(1 0 0) Ni2MnGa surface (I4/mmm, #139), 3.7 Å thick film | DFT-PBEsol | mean density of states in a window of roughly ±0.2 eV centred on EF: 0.592 states/eV per atom | spin polarisation of the electronic states near the Fermi level: -8.14 % | largest atomic spin magnetic moment: 3.731 Bohr magnetons
dinickel germanide (P-62m, #189) | DFT-HSE06 | mean density of states in a window of roughly ±0.4 eV centred on EF: 0.217 states/eV per atom
Nb4VIr5 (P4/mmm), (110) surface, 8.0 Å film | DFT-PBEsol | workfunction: 4.68 eV
Zr4TiIn3 (I4/mmm, #139) | PET-OMAD-S (machine-learned potential) | lowest q = 0 optical phonon frequency ν_opt (minus sign if imaginary): 94.70 cm⁻¹
CdHgZn3Te5 (R3m, #160), substitutional arsenic impurity at the tellurium site (site 1 of 5), site fraction 1/20 | DFT-r2SCAN | unit-cell parameter a: 4.407 Å | unit-cell parameter c: 54.86 Å | mean dopant-site bond length (CN = 4): 2.433 Å | change in cell volume per atom: -1.418 %
(1 0 0) Ba2SnBi2 surface (Cmc2_1, #36), 9.4 Å thick film | DFT-HSE06 | theoretical minimum direct band gap: 0.855 eV
(0 0 1) PdAu2In6 surface (Immm, #71), 6.9 Å thick film | DFT-r2SCAN | mean density of states in a window of roughly ±0.2 eV centred on EF: 0.460 states/eV per atom
TiMo3S2Te6 (Pm, #6), substitutional iron impurity at the molybdenum site (next to 2 S and 4 Te), site fraction 1/6 | rVV10 | mean density of states in a window of roughly ±0.4 eV centred on EF: 0.538 states/eV per atom | spin polarisation of the electronic states near the Fermi level: 9.06 % | total spin moment ms of the cell: 1.68 Bohr magnetons | largest atomic spin magnetic moment: 1.752 Bohr magnetons
Al8PAs3Sb4 (R3m), Sn substituting for Sb (site 1 of 4), 25% Sn | B3PW91 (remark: doubtful) | total spin moment ms of the cell: 0.000 Bohr magnetons | largest atomic spin magnetic moment: 0.000 Bohr magnetons
GeAsSe, substitutional silicon impurity at the arsenic site in a sheet, site fraction 1/12 | DFT-PBEsol (remark: doubtful) | substitutional energy: 1.04 eV
MnGeCl4 (C2/m), sheet, 1 layer | rVV10 | cleavage energy: 0.24 J/m^2
TiTa2Mo6 (P-31m) | BEEF-vdW (remark: doubtful: it includes the strain energy of another functional's geometry) | formation energy per atom: -0.11 eV/atom
Ba3FeO4 (R-3c, #167), neutral oxygen vacancy defect (next to 1 Fe), supercell of 32 atoms | MGGAC | total spin moment ms of the cell: 14.02 Bohr magnetons | largest atomic spin magnetic moment: 3.486 Bohr magnetons
MgCr5Te8 (F-43m) | DFT-HSE06 | net magnetic moment μ: 1.14 μ_B/atom
MgCd7S4Se4 (P1), neutral Cd interstitial, 32-atom cell | DFT-r2SCAN | max. displacement of host atoms: 0.307 Å
Zn5S3Te2 (Cm), neutral Te-on-Zn antisite (site 2 of 5), 30-atom cell, from the pure elements | DFT-HSE06 | E_form: 3.47 eV